Simulation summary

Task: estimate the DFT (PBE) result for the (010) surface of BaRhPb in Pnma.
Answer: surface energy σ 0.56 J/m2

Task: estimate the DFT (r2SCAN) result for Al4PtCaSi2(0001) surface in P-3m1 (another cut).
Answer: surface energy σ 1.24 J/m2

Q: What does VASP (PBEsol with hybrid band edges) give for 1700 °C-grown diamond (C) B-doped to 10^19.5 cm⁻³?
A: The log₁₀(p/cm⁻³) is 17.32 and the supersaturation Δμ is -0.178 eV.

Q: What does DFT (r2SCAN) give for the H_i defect in Al3CuLa in I4mm?
A: The Eb of one added H atom is -0.11 eV, the effective volume of one added hydrogen atom is 1.8 Å3 and the ΔM_tot of the cell on adding one H atom is 0.00 Bohr magnetons.

Q: What does HSE06, with the vacuum from r2SCAN give for the (110) surface of MgHgGeS4 in I-4?
A: The HSE06 ionization potential is 8.19 eV and the HSE06 electron affinity is 5.54 eV.

Task: estimate the VASP (PBEsol with hybrid band edges) result for ZnTe (dopant: As, doping density: 10^17.5/cm³, growth: 500 °C at anion share 0) (remark: in holes, at the solubility limit).
Answer: log10 of the doping limit in cm⁻³ 18.05

Q: What does r2SCAN+rVV10 give for HfH2P2O6 in P-3?
A: The self-trapping energy for holes is 0.61 eV and the depth of the hole polaron level is 1.88 eV.

Q: What does r2SCAN+rVV10 give for CdCs2Br6 in P21/c?
A: The volume per atom is 37.4 A^3/atom.